Pt7Ni2 (P-31m) by DFT-PBEsol -> bulk modulus 270 GPa
W$_3$TaSSe$_7$ (P3m1, #156), v$_\text{Se}^{0}$ (site 6 of 7), relative to the pure elements, supercell of 36 atoms by rVV10 -> formation energy E$_f$ 3.00 eV
Bi$_2$PdRuHf$_2$ (010) surface (I-42d, #122), 9.0 Å thick film by HISS+SOC -> computed band-gap energy 0.21 eV
Hg$_2$Zn$_2$SeTe$_2$S (P1, #1) by Stillinger-Weber (force field) -> modulus of rigidity (Hill average) 22.53 GPa, E$_{Hill}$ 60.21 GPa, Γ-point frequency of the computational cell's topmost phonon branch 400.3 cm^-1, formation energy referenced to the Cm phases of Zn$_4$SeTe$_2$S and Hg$_4$SeTe$_2$S 5.544 meV atom⁻¹, polycrystalline Poisson's ratio ν (Hill average) 0.336, polycrystalline longitudinal sound velocity 3.654 km/s
ZnAu$_8$Hf$_2$ (001) surface (Immm, #71), 6.3 Å thick film by DFT-PBEsol -> DOS within ~0.2 eV of E$_F$ 0.324 states/eV per atom
RhPCl2, Si substituting for P in a sheet, 1 in 9 by DFT-HSE06 (remark: doubtful: the cell's symmetry or starting geometry may have kept it from a lower structure) -> VBM depth below vacuum 7.23 eV
Ni$_2$PtCoSi$_5$ (P3m1, #156) by MACE-MPA-0 (machine-learned potential) -> ΔH$_f$ -0.40 eV/atom
Al$_2$In$_3$PSb$_4$ (Cm, #8), Si$_\text{In}$ (site 2 of 3), 1/9 substitution by DFT-PBEsol (remark: doubtful) -> substitution energy 0.86 eV
Co$_4$Fe$_3$Cr (Fmm2, #42) by PET-OMat-S (machine-learned potential) -> v$_t$ (polycrystal) 3.546 km/s, Debye temperature (elastic) 524.2 K
A15 W, Cr$_\text{W}$ (12-fold site), 1/32 substitution by DFT-HSE06 -> DOS within ~0.4 eV of E$_F$ 0.275 states/eV per atom
Pd8CuAuIn6 (I4/mmm) by SevenNet-l3i5 (machine-learned potential) -> cell volume per atom 17.4 Å³/atom
Ni$_8$Zr$_3$Mg (Cm, #8), v$_\text{Zr}^{0}$ (next to 3 Mg, 12 Ni and 1 Zr), 36-atom supercell by DFT (LDA) -> DOS within ~0.4 eV of E$_F$ 0.823 states/eV per atom
Ir$_9$ZrSc$_2$ (P4/mmm, #123), v$_\text{Ir}^{0}$ (site 3 of 4), relative to the pure elements, supercell of 24 atoms by PET-OMAD-S (machine-learned potential) -> formation energy E$_f$ 2.19 eV
PdBaO$_3$ (100) surface (C2/m, #12), 4.9 Å thick film by HISS -> computed smallest valence-to-conduction band gap at the same k-point 4.266 eV
CdSr$_2$O$_3$ (10-10) surface (P-3m1, #164), 6.1 Å thick film by r2SCAN+rVV10 (remark: doubtful: the cells may differ in a second way, such as a distortion that only some of them made, so their differences needn't come from the stated change) -> γ$_{surf}$ 1.42 J/m^2
ZrCdF$_6$ (001) surface (Fm-3m, #225), 16.9 Å thick film by DFT-HSE06 -> E$_{vac}$ − E$_{CBM}$ 3.59 eV
Mg2Ga2Al3 (C2/m), (100) surface, 14.2 Å film by DFT-PBEsol -> WF 4.02 eV
In$_2$Au$_2$Ca (P-1, #2), Cd$_\text{In}$ (5-fold site), 1/12 substitution by DFT-HSE06 -> substitution energy 0.14 eV
IrRuTaMg (F-43m, #216), Li$_\text{Mg}$, 1/8 substitution by SevenNet-0 (machine-learned potential) -> substitution energy 0.30 eV
Ti3Sn (Pm-3m), Hf substituting for Sn, 1 in 8 by r2SCAN-L -> DOS within ~0.4 eV of E$_F$ 1.402 states/eV per atom
PbN₃Br (No. 11) by TM -> cell volume per atom 17.9 Å³/atom
AlInScY (F-43m, #216), v$_\text{Y}^{0}$, 32-atom supercell by DFT-r2SCAN -> DOS within ~0.4 eV of E$_F$ 0.557 states/eV per atom
ZrHf$_6$N$_7$ (C2/m, #12), O$_\text{N}$ (site 3 of 4), 1/21 substitution by DFT-r2SCAN -> DOS within ~0.4 eV of E$_F$ 0.301 states/eV per atom
CeSb (001) surface (Fm-3m, #225), 6.3 Å thick film by MACE-MPA-0 (machine-learned potential) -> γ$_{surf}$ 0.55 J/m^2
BiAg$_2$O$_3$ (Pnn2, #34) by DFT-r2SCAN -> ΔH$_f$ -0.64 eV/atom
AlSr$_2$GeAs (100) surface (P2$_1$/m, #11), 14.6 Å thick film by HISS (remark: doubtful: it includes the strain energy of another functional's geometry) -> γ$_{surf}$ 0.34 J/m^2
MgHgZn4Te6 (Cm), Al substituting for Zn (site 1 of 4), 8.33% Al by vdW-DF3-opt1 -> computed widest gap in the density of states around E$_F$ 0.613 eV, computed HOMO-LUMO gap 0.000 eV
Ta$_2$CSb$_2$ (R-3m, #166), W$_\text{Ta}$, 1/14 substitution by PET-OMat-S (machine-learned potential) (remark: doubtful: it includes the strain energy of another functional's geometry) -> substitution energy 1.19 eV
Sr3PbO4 (Pm-3m) by DFT-HSE06 (remark: doubtful: it includes the strain energy of another functional's geometry) -> formation energy referenced to the Fm-3m phases of SrO and PbO -38.57 meV atom⁻¹
MoW$_2$NbTa$_2$ (I4mm, #107) by MACE-MPA-0 (machine-learned potential) -> cell volume per atom 17.0 Å³/atom
La$_2$SbBr$_2$ (P-3m1, #164) by rev-vdW-DF2 -> computed band-gap energy 0.00 eV
CuPbAsS3 (Pmn21), neutral H interstitial, 24-atom cell, from the pure elements by r2SCAN+rVV10 (remark: doubtful: it includes the strain energy of another functional's geometry) -> formation energy E$_f$ 0.78 eV